Simulation summary

[GGA-PBEsol] trigonal InAl3As3Sb (space group P3m1, no. 156): directional harmonic mean hole mass ⟨1/mh*⟩⁻¹ = 0.179 mₑ, VRH shear modulus G = 31.46 GPa, modulus of elasticity (Hill average) = 80.72 GPa, elastic stiffness c11 = 107.4 GPa, elastic stiffness c12 = 42.95 GPa
[DFT-LDA] cubic TiRuAl2 (space group Fm-3m, no. 225): magnetization M = 0.00 μB per atom
[HISS] orthorhombic In4GaP5 (space group Imm2, no. 44): calculated bandgap = 1.93 eV [experimental value: Ga0.2In0.8P (alloy, F-43m): band gap 1.54 eV (single crystal, 300 K, direct, absorption)]
[GGA-PBEsol] trigonal TaTi2SiC4 (space group P3m1, no. 156), uniaxial [0001] strain of -2.4%: mean atomic volume = 12.4 A^3/atom
[PBE0] tetragonal AgIn2AsS2 (space group I-4m2, no. 119), at p = 2 GPa: calculated bandgap = 1.52 eV
[GGA-PBEsol] rhombohedral Ca3Lu4O9 (space group R32, no. 155): heat of formation = -3.29 eV/atom
[PET-OMAD-S (machine-learned potential)] MgRh2In (space group Fm-3m) (remark: without LO-TO splitting): top zone-centre optical mode = 282 1/cm
[PET-MAD-S 1.6 (machine-learned potential)] Cd3Zn4S6Se (space group R3m) (remark: without LO-TO splitting): top zone-centre optical mode = 343 1/cm
[B3LYP] GaB3As3Sb (space group P3m1): calculated Eg^dir = 1.318 eV
[GGA-PBEsol] tetragonal K2MgCdP2 (space group P-4m2, no. 115): calculated bandgap = 0.97 eV
[HSE] CoMn8 (space group I4/mmm), on the lattice of CoNi8: N(E) within ~0.2 eV of EF = 0.321 states/eV per atom, spin polarization near the Fermi level = -33.79 %, max. atomic spin moment ms = 3.769 μB
[HSE] monoclinic Sc6AlGaSi4 (space group C2/m, no. 12), under biaxial strain of +0.8% in the (001) plane: calculated bandgap = 0.00 eV
[HISS] rhombohedral InGa3AlSb5 (space group R3m, no. 160), under biaxial strain of -2% in the (0001) plane: mean atomic volume = 28.7 A^3/atom
[HSE] orthorhombic CrB (space group Pnma, no. 62): N(E) within ~0.2 eV of EF = 0.459 states/eV per atom
[GGA-PBEsol] 9R-BaRuO3 (space group R-3m), +0.8% uniaxial strain along [0001]: N(E) within ~0.4 eV of EF = 0.587 states/eV per atom, energy difference ΔE with respect to the unstrained lattice = 0.559 meV atom⁻¹, applied uniaxial stress (σ > 0 for tension) = 1.711 GPa
[r²SCAN] Y2Rh4AlGa3 (space group Amm2): average distance from Al to its 5 nearest neighbors = 2.434 angstrom